First-principles data

[r2SCAN meta-GGA] Σ35 (513)[11-2] symmetric tilt grain boundary in rock-salt ZrN (remark: not checked against measurements): work of separation into two free surfaces = 2.70 J/m^2
[PBEsol (partly with r2SCAN force constants) + T-matrix and Boltzmann transport] MgO, substitutional nitrogen impurity at the oxygen site (NO), neutral charge state, 1 unpaired electron, defect concentration 1 × 10²⁰ cm⁻³ (remark: the same calculation in r2SCAN missed its lab check; leaves out scattering by the defect's spin or reorientation; the change in the bonds probably reaches beyond the atoms calculated; sensitive to a small gap between the defect's levels): mean phonon scattering rate at 2 THz due solely to defect-induced IFC changes = 0.49 ns⁻¹, mean phonon scattering rate at 3 THz due solely to defect-induced IFC changes = 2.8 ns⁻¹, mean phonon scattering rate at 4 THz due solely to defect-induced IFC changes = 11 ns⁻¹, mean phonon scattering rate at 6 THz due solely to defect-induced IFC changes = 51 ns⁻¹, mean phonon scattering rate at 8 THz due solely to defect-induced IFC changes = 64 ns⁻¹, mean phonon scattering rate at 12 THz due solely to defect-induced IFC changes = 78 ns⁻¹